Relaxed structures from a DFT study of Mg substituting for Ru at the Σ3 (111)[1-10] symmetric tilt grain boundary in CsCl-type RuAl

They can include metastable forms and reference structures, such as a clean host or a free molecule. Learned potentials proposed many of the starting structures, and made any amorphous part.

A bicrystal and its third vector (Al56MgRu55), relaxed in r2SCAN:
112
Lattice="8.4373 0 0 4.2186 7.3069 0 -0.0001 0.0001 25.0155" pbc="T T T"
Al 6.328 4.872 0.01
Ru 2.109 0.002 1.157
Ru 6.328 0 1.184
Ru 4.218 3.653 1.157
Ru 8.439 3.653 1.157
Al 2.11 2.436 1.917
Al 6.328 2.446 1.97
Al 4.227 6.085 1.97
Al 8.429 6.085 1.97
Ru 4.226 1.214 2.592
Ru 8.43 1.214 2.592
Ru 6.328 4.872 2.621
Ru 10.547 4.88 2.592
Al 6.328 0 3.779
Al 4.225 3.657 3.754
Al 8.432 3.657 3.754
Al 6.328 7.3 3.754
Ru 2.11 2.436 4.433
Ru 6.328 2.424 4.5
Ru 4.209 6.095 4.5
Ru 8.448 6.095 4.5
Al 6.328 4.872 5.335
Al 4.214 1.221 5.377
Al 8.442 1.221 5.377
Al 10.547 4.866 5.377
Ru 4.223 3.656 6.241
Ru 8.434 3.656 6.241
Ru 6.328 7.303 6.241
Ru 6.328 0 6.277
Al 2.11 2.436 6.938
Al 6.328 2.41 7.133
Al 4.197 6.102 7.133
Al 8.46 6.102 7.133
Ru 6.328 4.871 7.934
Ru 4.161 1.251 8.071
Ru 8.495 1.251 8.071
Ru 10.547 4.805 8.071
Al 4.334 3.72 8.722
Al 8.322 3.72 8.722
Al 6.328 7.174 8.722
Al 6.328 0 8.814
Mg 2.109 2.436 9.756
Ru 6.328 2.451 9.845
Ru 4.232 6.082 9.845
Ru 8.425 6.082 9.845
Al 6.328 4.871 10.52
Al 4.308 1.166 10.647
Al 8.348 1.167 10.647
Al 10.547 4.974 10.648
Ru 2.109 0.056 11.327
Ru 4.17 3.626 11.327
Ru 8.486 3.626 11.327
Ru 6.328 0 11.466
Al 6.328 2.449 12.48
Al 4.23 6.083 12.48
Al 8.426 6.083 12.48
Al 2.109 2.436 12.589
Ru 4.236 3.664 13.674
Ru 8.42 3.664 13.674
Ru 6.328 7.288 13.674
Ru 6.328 0 13.781
Al 4.185 1.238 14.495
Al 8.471 1.238 14.495
Al 10.546 4.833 14.495
Al 6.328 4.872 14.488
Ru 6.328 2.411 15.125
Ru 4.196 6.102 15.125
Ru 8.459 6.102 15.125
Ru 2.109 2.436 15.199
Al 6.328 0 16.332
Al 4.22 3.654 16.271
Al 8.436 3.654 16.271
Al 6.328 7.306 16.271
Ru 4.219 1.218 17.028
Ru 8.437 1.218 17.028
Ru 6.328 4.872 17.007
Ru 10.547 4.872 17.028
Al 2.109 2.436 17.903
Al 6.328 2.438 17.894
Al 4.22 6.089 17.894
Al 8.436 6.089 17.894
Ru 6.328 0.001 18.793
Ru 4.221 3.655 18.769
Ru 8.435 3.655 18.769
Ru 6.328 7.305 18.769
Al 6.328 4.872 19.648
Al 4.217 1.219 19.656
Al 8.439 1.219 19.656
Al 10.547 4.87 19.656
Ru 2.109 2.436 20.527
Ru 6.328 2.437 20.53
Ru 4.219 6.089 20.53
Ru 8.437 6.089 20.53
Al 2.109 -0.001 21.258
Al 6.328 0.001 21.281
Al 4.22 3.655 21.258
Al 8.436 3.655 21.258
Ru 4.216 1.22 22.403
Ru 8.44 1.22 22.403
Ru 6.328 4.872 22.415
Ru 10.547 4.868 22.403
Al 2.109 2.436 23.055
Al 6.328 2.429 23.058
Al 4.212 6.093 23.058
Al 8.443 6.093 23.058
Ru 6.328 0.001 23.878
Ru 4.221 3.655 23.853
Ru 8.435 3.655 23.853
Ru 6.328 7.305 23.853
Al 4.219 1.218 25.007
Al 8.437 1.218 25.007
Al 10.547 4.872 25.007

A bicrystal and its third vector (Al14MgRu13), relaxed in r2SCAN:
28
Lattice="4.2186 0 -0.0001 2.1093 3.6535 0 -0.0005 0.0006 25.1201" pbc="T T T"
Ru 2.108 0.003 1.115
Al 2.108 2.439 1.912
Ru 4.217 1.221 2.576
Al 2.108 0.003 3.69
Ru 2.108 2.439 4.462
Al 4.217 1.221 5.297
Ru 2.108 0.003 6.206
Al 2.108 2.439 6.989
Ru 4.217 1.221 8.35
Al 2.108 0.003 8.541
Mg 2.108 2.438 9.905
Ru 2.108 0.003 10.935
Al 4.217 1.221 11.644
Al 2.108 2.439 12.85
Ru 2.108 0.003 13.584
Al 4.217 1.221 14.611
Ru 2.108 2.439 15.371
Al 2.108 0.003 16.234
Ru 4.217 1.221 17.146
Al 2.108 2.439 17.979
Ru 2.108 0.003 18.815
Al 4.217 1.221 19.736
Ru 2.108 2.439 20.592
Al 2.108 0.003 21.318
Ru 4.217 1.221 22.451
Al 2.107 2.439 23.119
Ru 2.107 0.004 23.913
Al 4.217 1.221 25.071
